{"formula": "YBO3", "sg": "R-3c, No. 167", "xc": "DFT-r2SCAN", "E_form [eV/atom]": -3.35}